Relaxed structures from a DFT study of these cases:
- dimethylbis(methylcyclopentadienyl)hafnium adsorbed on a full inhibitor layer of aniline (bound by aniline → C6H6N* + ½ H2; 1.9 per nm²) on bare Ru(0001)
- the reaction Hf(MeCp)2Me2 → C14H19Hf* + H* (by C-H scission; Hf(MeCp)2Me2 = dimethylbis(methylcyclopentadienyl)hafnium) at a full inhibitor layer of aniline (bound by aniline → C6H6N* + ½ H2; 1.9 per nm²) on bare Ru(0001)
- the reaction [C6H6N]* + Hf(MeCp)2Me2 → Me* + [C6H6N]Hf(MeCp)2Me* (Hf(MeCp)2Me2 = dimethylbis(methylcyclopentadienyl)hafnium) at a full inhibitor layer of aniline (bound by aniline → C6H6N* + ½ H2; 1.9 per nm²) on bare Ru(0001)
- the reaction Hf(MeCp)2Me2 → Hf(MeCp)Me2* + MeCp* (Hf(MeCp)2Me2 = dimethylbis(methylcyclopentadienyl)hafnium) at a full inhibitor layer of aniline (bound by aniline → C6H6N* + ½ H2; 1.9 per nm²) on bare Ru(0001)
- dimethylbis(methylcyclopentadienyl)hafnium adsorbed on a full inhibitor layer of aniline (bound by aniline → C6H6N* + ½ H2; 1.9 per nm²), less one molecule per cell, on bare Ru(0001)
- the reaction Hf(MeCp)2Me2 → Hf(MeCp)Me2* + MeCp* (Hf(MeCp)2Me2 = dimethylbis(methylcyclopentadienyl)hafnium) at a full inhibitor layer of aniline (bound by aniline → C6H6N* + ½ H2; 1.9 per nm²), less one molecule per cell, on bare Ru(0001)
- the reaction Hf(MeCp)2Me2 → C14H19Hf* + H* (by C-H scission; Hf(MeCp)2Me2 = dimethylbis(methylcyclopentadienyl)hafnium) at a full inhibitor layer of aniline (bound by aniline → C6H6N* + ½ H2; 1.9 per nm²), less one molecule per cell, on bare Ru(0001)
- the reaction [C6H6N]* + Hf(MeCp)2Me2 → Me* + [C6H6N]Hf(MeCp)2Me* (Hf(MeCp)2Me2 = dimethylbis(methylcyclopentadienyl)hafnium) at a full inhibitor layer of aniline (bound by aniline → C6H6N* + ½ H2; 1.9 per nm²), less one molecule per cell, on bare Ru(0001)

They can include metastable forms and reference structures, such as a clean host or a free molecule. Learned potentials proposed many of the starting structures, and made any amorphous part.

A slab (C26H32HfN2Ru100), relaxed in r2SCAN+rVV10 with the first 50 atoms held:
161
Lattice="13.485 0 0 -6.7425 11.6784 0 0 0 27.5" pbc="T T F"
Ru 0 1.557 6
Ru 2.697 1.557 6
Ru 5.394 1.557 6
Ru 8.091 1.557 6
Ru 10.788 1.557 6
Ru -1.349 3.893 6
Ru 1.348 3.893 6
Ru 4.045 3.893 6
Ru 6.742 3.893 6
Ru 9.439 3.893 6
Ru -2.697 6.229 6
Ru 0 6.229 6
Ru 2.697 6.229 6
Ru 5.394 6.229 6
Ru 8.091 6.229 6
Ru -4.046 8.564 6
Ru -1.349 8.564 6
Ru 1.348 8.564 6
Ru 4.045 8.564 6
Ru 6.742 8.564 6
Ru -5.394 10.9 6
Ru -2.697 10.9 6
Ru 0 10.9 6
Ru 2.697 10.9 6
Ru 5.394 10.9 6
Ru 1.348 0.779 8.126
Ru 4.045 0.779 8.126
Ru 6.742 0.779 8.126
Ru 9.439 0.779 8.126
Ru 12.136 0.779 8.126
Ru 0 3.114 8.126
Ru 2.697 3.114 8.126
Ru 5.394 3.114 8.126
Ru 8.091 3.114 8.126
Ru 10.788 3.114 8.126
Ru -1.349 5.45 8.126
Ru 1.348 5.45 8.126
Ru 4.045 5.45 8.126
Ru 6.742 5.45 8.126
Ru 9.439 5.45 8.126
Ru -2.697 7.786 8.126
Ru 0 7.786 8.126
Ru 2.697 7.786 8.126
Ru 5.394 7.786 8.126
Ru 8.091 7.786 8.126
Ru -4.046 10.121 8.126
Ru -1.349 10.121 8.126
Ru 1.348 10.121 8.126
Ru 4.045 10.121 8.126
Ru 6.742 10.121 8.126
Ru 10.798 1.557 10.249
Ru -1.335 3.896 10.238
Ru 1.356 3.893 10.245
Ru 4.05 3.883 10.238
Ru 6.734 3.887 10.249
Ru 9.446 3.898 10.248
Ru 2.702 6.228 10.249
Ru 5.388 6.229 10.231
Ru -1.346 8.554 10.246
Ru 1.349 8.564 10.247
Ru 4.041 8.565 10.239
Ru 6.746 8.561 10.241
Ru -2.7 10.907 10.23
Ru 2.702 10.904 10.236
Ru 5.398 10.903 10.245
Ru 5.402 1.546 10.287
Ru 8.086 1.549 10.272
Ru -0.002 1.566 10.26
Ru 2.697 1.557 10.25
Ru -2.692 6.224 10.26
Ru 0.008 6.224 10.259
Ru 8.084 6.227 10.259
Ru -4.046 8.56 10.259
Ru -5.39 10.902 10.251
Ru 0.009 10.907 10.253
Ru 12.181 0.747 12.3
Ru 1.318 0.821 12.307
Ru 9.474 0.799 12.321
Ru 0.019 3.122 12.304
Ru 2.662 3.136 12.286
Ru 5.381 3.118 12.294
Ru 8.125 3.104 12.309
Ru 10.786 3.109 12.327
Ru 1.329 5.437 12.298
Ru 6.748 5.428 12.311
Ru -1.338 5.457 12.304
Ru 9.478 5.456 12.287
Ru -2.678 7.728 12.298
Ru 0.031 7.755 12.293
Ru 2.669 7.817 12.309
Ru 5.366 7.85 12.333
Ru -4.052 10.108 12.338
Ru -1.325 10.081 12.293
Ru 1.4 10.086 12.274
Ru 4.039 10.174 12.281
Ru 6.723 10.162 12.282
Ru 4.038 0.807 12.366
Ru 6.775 0.765 12.379
Ru 4.041 5.421 12.378
Ru 8.103 7.77 12.352
C 9.488 2.348 14.008
H 9.466 1.318 14.428
H 8.573 2.865 14.382
C 6.716 7.026 14.434
C 4.248 7.376 14.406
C -2.977 9.523 14.397
C -1.611 10.001 14.433
C 2.942 0.16 14.453
C 4.285 0.662 14.513
H 10.361 2.865 14.466
C 5.138 5.086 14.488
C 6.5 5.591 14.453
C 4.018 5.954 14.508
N 7.959 7.587 14.479
C 5.575 7.915 14.46
C -4.072 10.425 14.491
H 0.564 11.07 14.47
C -1.357 11.409 14.501
N 6.699 0.176 14.738
H 2.135 0.839 14.73
H 8.645 6.864 14.704
H 3.428 8.042 14.676
H -3.149 8.486 14.681
H 4.98 4.07 14.831
H 5.741 8.923 14.827
H 4.465 1.665 14.873
H 7.276 4.998 14.927
H 3.069 5.607 14.901
H -0.864 9.338 14.852
H -5.023 10.061 14.86
H 2.76 10.706 15.039
H 6.594 2.928 15.244
H 1.126 8.548 15.222
C 2.529 10.773 16.099
C 6.673 2.772 16.311
C 1.192 8.558 16.315
H 1.852 7.732 16.6
H 10.35 0.943 16.719
H 8.846 3.099 16.686
H 0.207 8.335 16.73
C 1.746 9.846 16.827
Hf 7.266 0.451 16.856
H 4.605 2.192 16.913
C 9.71 0.114 16.98
C 7.874 2.814 17.058
C 5.64 2.351 17.175
H -1.158 9.912 17.299
H -2.144 11.371 17.375
C -1.186 10.936 17.681
C 1.695 10.306 18.168
C 2.46 11.489 18.268
C 7.563 2.431 18.388
C 6.182 2.147 18.469
H -1.201 10.863 18.773
H 1.168 9.819 18.974
H 9.382 0.371 19.172
H 8.257 2.394 19.213
H 4.523 1.228 19.468
C 5.415 1.807 19.702
H 5.095 2.722 20.207
H 6.019 1.236 20.408

A slab (C26H32HfN2Ru100), relaxed in r2SCAN+rVV10 with the first 50 atoms held:
161
Lattice="13.485 0 0 -6.7425 11.6784 0 0 0 27.5" pbc="T T F"
Ru 0 1.557 6
Ru 2.697 1.557 6
Ru 5.394 1.557 6
Ru 8.091 1.557 6
Ru 10.788 1.557 6
Ru -1.349 3.893 6
Ru 1.348 3.893 6
Ru 4.045 3.893 6
Ru 6.742 3.893 6
Ru 9.439 3.893 6
Ru -2.697 6.229 6
Ru 0 6.229 6
Ru 2.697 6.229 6
Ru 5.394 6.229 6
Ru 8.091 6.229 6
Ru -4.046 8.564 6
Ru -1.349 8.564 6
Ru 1.348 8.564 6
Ru 4.045 8.564 6
Ru 6.742 8.564 6
Ru -5.394 10.9 6
Ru -2.697 10.9 6
Ru 0 10.9 6
Ru 2.697 10.9 6
Ru 5.394 10.9 6
Ru 1.348 0.779 8.126
Ru 4.045 0.779 8.126
Ru 6.742 0.779 8.126
Ru 9.439 0.779 8.126
Ru 12.136 0.779 8.126
Ru 0 3.114 8.126
Ru 2.697 3.114 8.126
Ru 5.394 3.114 8.126
Ru 8.091 3.114 8.126
Ru 10.788 3.114 8.126
Ru -1.349 5.45 8.126
Ru 1.348 5.45 8.126
Ru 4.045 5.45 8.126
Ru 6.742 5.45 8.126
Ru 9.439 5.45 8.126
Ru -2.697 7.786 8.126
Ru 0 7.786 8.126
Ru 2.697 7.786 8.126
Ru 5.394 7.786 8.126
Ru 8.091 7.786 8.126
Ru -4.046 10.121 8.126
Ru -1.349 10.121 8.126
Ru 1.348 10.121 8.126
Ru 4.045 10.121 8.126
Ru 6.742 10.121 8.126
Ru -0.026 1.565 10.247
Ru 2.699 1.554 10.234
Ru 8.086 1.554 10.243
Ru -1.346 3.894 10.222
Ru 1.339 3.898 10.227
Ru 6.732 3.891 10.245
Ru 9.441 3.893 10.191
Ru 0.003 6.218 10.245
Ru 2.699 6.231 10.249
Ru 5.392 6.227 10.224
Ru 4.042 8.546 10.236
Ru -1.354 8.559 10.247
Ru -2.701 10.895 10.242
Ru 2.686 10.908 10.237
Ru 5.41 10.916 10.228
Ru 5.388 1.545 10.262
Ru 10.796 1.565 10.265
Ru 4.056 3.892 10.267
Ru -2.695 6.237 10.267
Ru 8.084 6.242 10.27
Ru -4.042 8.569 10.267
Ru 1.352 8.57 10.252
Ru 6.744 8.565 10.259
Ru -5.391 10.896 10.257
Ru 0 10.904 10.252
Ru 1.313 0.785 12.261
Ru 4.035 0.794 12.312
Ru 6.759 0.81 12.333
Ru 2.692 3.136 12.256
Ru 5.39 3.103 12.298
Ru 8.122 3.117 12.266
Ru 1.328 5.444 12.279
Ru 4.017 5.436 12.349
Ru 6.753 5.422 12.316
Ru -1.305 5.468 12.3
Ru 9.466 5.452 12.291
Ru 0.027 7.735 12.303
Ru -2.652 7.76 12.297
Ru 2.661 7.794 12.317
Ru 5.382 7.811 12.311
Ru 1.377 10.105 12.301
Ru 4.077 10.129 12.257
Ru 6.764 10.126 12.28
Ru 9.439 0.735 12.371
Ru 0.045 3.064 12.413
Ru 10.794 3.165 12.374
Ru 8.092 7.8 12.362
Ru -4.043 10.129 12.395
Ru -1.31 10.066 12.363
Ru 12.077 0.796 12.459
H 1.354 8.559 13.412
C 9.504 3.821 13.923
H 1.324 1.224 14.119
H 8.432 3.361 14.065
H 9.381 4.954 14.133
H 4.378 10.201 14.065
C 4.725 11.314 14.146
C 10.395 0.641 14.204
C 0.958 2.29 14.19
C 5.49 0.033 14.43
N 6.529 0.921 14.446
C 5.376 4.82 14.431
C 6.699 6.942 14.438
C 4.209 6.981 14.444
C 5.46 7.689 14.449
C 4.127 0.532 14.458
H 1.839 2.875 14.517
C 6.647 5.495 14.463
C 4.15 5.553 14.509
N 7.867 7.642 14.501
C -2.115 9.368 14.453
C -3.472 9.851 14.54
C -1.022 10.283 14.497
C -3.688 11.242 14.556
H 7.388 0.453 14.737
Hf -1.427 2.882 14.734
H 5.369 3.763 14.707
H 8.629 7.005 14.741
H 3.316 7.536 14.729
H -1.919 8.335 14.738
H -1.714 6.031 14.752
H -0.043 9.949 14.821
H 3.99 1.5 14.931
H 9.83 3.524 14.937
H 7.481 4.976 14.92
H 3.264 5.077 14.912
H 5.508 8.675 14.897
H -4.251 9.198 14.915
H -4.636 11.569 14.958
H 0.773 5.147 15.146
H 0.453 2.102 15.189
C 5.551 11.479 15.335
C 10.498 1.283 15.517
C -1.419 5.277 15.476
H 6.441 10.903 15.566
C -0.096 4.822 15.703
H 8.497 2.105 15.754
C 11.69 0.737 16.153
C 9.294 1.66 16.349
C -2.262 4.622 16.408
H 10.164 4.787 16.539
H 8.87 0.761 16.813
H 1.952 3.289 16.78
C -0.116 3.885 16.762
H 12.008 0.955 17.165
H 9.547 2.348 17.159
C -1.465 3.754 17.18
C 1.065 3.239 17.413
H 0.88 2.19 17.656
H 11.672 3.124 17.986
H 1.304 3.751 18.349

A slab (C26H32HfN2Ru100), relaxed in r2SCAN+rVV10 with the first 50 atoms held:
161
Lattice="13.485 0 0 -6.7425 11.6784 0 0 0 27.5" pbc="T T F"
Ru 0 1.557 6
Ru 2.697 1.557 6
Ru 5.394 1.557 6
Ru 8.091 1.557 6
Ru 10.788 1.557 6
Ru -1.349 3.893 6
Ru 1.348 3.893 6
Ru 4.045 3.893 6
Ru 6.742 3.893 6
Ru 9.439 3.893 6
Ru -2.697 6.229 6
Ru 0 6.229 6
Ru 2.697 6.229 6
Ru 5.394 6.229 6
Ru 8.091 6.229 6
Ru -4.046 8.564 6
Ru -1.349 8.564 6
Ru 1.348 8.564 6
Ru 4.045 8.564 6
Ru 6.742 8.564 6
Ru -5.394 10.9 6
Ru -2.697 10.9 6
Ru 0 10.9 6
Ru 2.697 10.9 6
Ru 5.394 10.9 6
Ru 1.348 0.779 8.126
Ru 4.045 0.779 8.126
Ru 6.742 0.779 8.126
Ru 9.439 0.779 8.126
Ru 12.136 0.779 8.126
Ru 0 3.114 8.126
Ru 2.697 3.114 8.126
Ru 5.394 3.114 8.126
Ru 8.091 3.114 8.126
Ru 10.788 3.114 8.126
Ru -1.349 5.45 8.126
Ru 1.348 5.45 8.126
Ru 4.045 5.45 8.126
Ru 6.742 5.45 8.126
Ru 9.439 5.45 8.126
Ru -2.697 7.786 8.126
Ru 0 7.786 8.126
Ru 2.697 7.786 8.126
Ru 5.394 7.786 8.126
Ru 8.091 7.786 8.126
Ru -4.046 10.121 8.126
Ru -1.349 10.121 8.126
Ru 1.348 10.121 8.126
Ru 4.045 10.121 8.126
Ru 6.742 10.121 8.126
Ru 2.702 1.552 10.238
Ru -1.353 3.896 10.241
Ru 1.344 3.895 10.228
Ru 6.735 3.891 10.246
Ru 9.442 3.892 10.186
Ru 5.388 6.232 10.225
Ru -1.357 8.559 10.236
Ru 4.043 8.562 10.248
Ru -2.699 10.898 10.236
Ru 2.69 10.919 10.249
Ru 5.399 10.896 10.238
Ru 5.393 1.546 10.266
Ru 8.099 1.545 10.263
Ru -0.01 1.582 10.255
Ru 10.784 1.568 10.26
Ru 4.055 3.89 10.265
Ru -2.691 6.239 10.27
Ru 0.012 6.219 10.258
Ru 2.704 6.226 10.252
Ru 8.081 6.244 10.262
Ru -4.039 8.57 10.269
Ru 1.352 8.568 10.255
Ru 6.747 8.566 10.252
Ru -5.389 10.901 10.251
Ru 0.001 10.904 10.253
Ru 1.324 0.789 12.267
Ru 4.053 0.792 12.319
Ru 6.766 0.796 12.338
Ru 12.144 0.773 12.303
Ru 2.696 3.136 12.265
Ru 5.388 3.11 12.293
Ru 8.116 3.12 12.27
Ru 1.34 5.442 12.298
Ru 6.744 5.434 12.306
Ru -1.312 5.461 12.323
Ru 9.461 5.46 12.282
Ru -2.66 7.772 12.298
Ru 0.032 7.763 12.287
Ru 2.677 7.827 12.321
Ru 5.38 7.832 12.326
Ru 1.398 10.116 12.283
Ru 4.032 10.121 12.265
Ru 6.757 10.114 12.273
Ru 0.038 3.083 12.417
Ru 10.786 3.15 12.384
Ru 4.038 5.426 12.355
Ru 8.096 7.794 12.36
Ru -4.047 10.129 12.382
Ru -1.298 10.057 12.355
Ru 9.495 0.762 12.452
H 1.3 6.994 13.4
C 9.493 3.865 13.891
H 5.423 11.29 13.899
H 8.416 3.39 14.033
H 9.352 5.016 14.073
H 1.223 1.257 14.159
C 0.939 2.348 14.202
N 6.577 0.798 14.446
C 10.313 0.864 14.422
H -1.331 6.184 14.438
C 6.7 6.982 14.443
C 4.22 7.126 14.436
C -2.195 9.331 14.437
C -1.233 11.63 14.427
C 11.689 0.425 14.529
C 4.17 0.513 14.461
H 1.859 2.892 14.498
C 5.291 4.915 14.463
C 6.594 5.534 14.456
C 4.104 5.696 14.514
N 7.896 7.631 14.499
C 5.495 7.778 14.468
C -3.527 9.875 14.532
C -1.057 10.194 14.489
C -3.683 11.274 14.552
H 7.422 0.291 14.715
H 8.635 6.962 14.721
H 3.349 7.72 14.711
H -2.053 8.289 14.723
Hf -1.509 2.891 14.808
H 5.24 3.864 14.751
H -0.096 9.814 14.824
H 4.08 1.486 14.936
H 9.756 3.647 14.946
H 7.408 4.986 14.918
H 3.189 5.267 14.906
H 5.576 8.783 14.868
H -4.333 9.247 14.895
H -4.618 11.642 14.946
H 0.925 4.951 15.148
H 0.444 2.255 15.218
C -1.235 5.428 15.222
H 8.008 2.195 15.557
C -0.029 4.82 15.638
C 10.036 1.424 15.725
C 12.215 0.663 15.839
C -2.251 5.018 16.118
H 10.209 5.356 16.114
H 13.165 0.319 16.222
C 8.751 1.937 16.307
C 11.175 1.247 16.569
C -0.288 4.022 16.778
H 8.297 1.16 16.931
H 8.923 2.801 16.956
H 1.625 3.076 17.046
C -1.673 4.155 17.068
H 11.201 1.488 17.622
C 0.717 3.293 17.611
H 11.301 3.711 17.908
H 0.322 2.35 17.995
H 1.008 3.9 18.473
